r²SCAN+rVV10 gives the strontium lanthanum nitride Sr2LaN2 (No. 166) a modulus of rigidity (G) of 14 GPa and an elastic modulus of 38 GPa.
DFT (r2SCAN) predicts that Ba2WO2N2 (C2/m) has a formation energy per atom of -1.98 eV/atom.
DFT (r2SCAN) gives the nickel indium antimonide Ni3In2Sb (No. 191) a volumetric mass density of 8.52 g/cm³, a cohesive energy per atom of 3.72 eV/atom and a density of states at the Fermi level of 0.453 per eV per atom.
r²SCAN+U, at the excited state's structure gives LiYAlPN4 (No. 82) a Ce³⁺ 5d-to-CB energy separation ΔE of 1.11 eV.
r²SCAN+U predicts that Nd3Cu2GeTaTe4S3O28 (No. 1) (remark: 4f moments left out) has a maximum on-site magnetic moment of 0.73 μB, a μ0M of 0.00 T and a FM stabilisation energy against the most favourable competing order of -0.6 meV per magnetic atom.
DD-r²SCANH predicts that BeAl2Si34C36 (No. 8) has a computed band gap of 3.23 eV.
DFT (r2SCAN) gives Fe3Al4 (C2/m) (remark: the magnetic order is undecided) a net magnetic moment μ of 0.00 μB per atom.
DFT (r2SCAN) predicts that the intermetallic Nb15MoCo16Sn16(1 1 0) surface (No. 217) (spin-restricted) has a surface formation energy of 2.17 J m⁻².
r²SCAN+rVV10 gives a (0 0 1) slab of cesium tantalum tin antimonide Cs3Ta6Sn2Sb4 (No. 12) an E_vac − EF of 2.15 eV.
hybrid DFT (HSE06) predicts that NdBi2CuO4Cl2 (No. 119) has a volumetric mass density of 7.03 g/cm³ and an energy above the lowest-energy combination of other phases of 0 meV atom⁻¹.
DFT (r2SCAN) gives a (0001) slab of lanthanum niobium nickel silicide LaNbNi2Si2 (No. 187) (spin-restricted) a surface formation energy of 1.53 J m⁻².
DFT (r2SCAN) gives the ordered In0.2Ga0.8Sb(0 1 0) surface (No. 44) a valence band maximum below the vacuum level of 4.72 eV.